First-principles data

According to r2SCAN+rVV10, CaHg2Br6 (calcium mercury bromide) (space group C2/c, no. 15) has an average QTAIM atomic volume of Ca of 13.8 Å^3, an average QTAIM atomic volume of Hg of 26.0 Å^3 and an average QTAIM atomic volume of Br of 37.5 Å^3. According to r2SCAN+rVV10, RbInS2 (rubidium indium sulfide) (space group I4/mcm, no. 140) has an average QTAIM atomic volume of Rb of 24.7 Å^3, an average QTAIM atomic volume of In of 18.6 Å^3 and an average QTAIM atomic volume of S of 31.9 Å^3. At the r2SCAN+U level, CaMn4O8 (calcium manganese oxide) (space group C2/m, no. 12) shows an average QTAIM atomic volume of Ca of 13.5 Å^3, an average QTAIM atomic volume of Mn of 7.6 Å^3 and an average QTAIM atomic volume of O of 14.7 Å^3. According to r2SCAN+rVV10, EuAgSb (europium silver antimonide) (space group P63/mmc, no. 194) has an average QTAIM atomic volume of Eu of 21.2 Å^3, an average QTAIM atomic volume of Ag of 23.7 Å^3 and an average QTAIM atomic volume of Sb of 34.2 Å^3.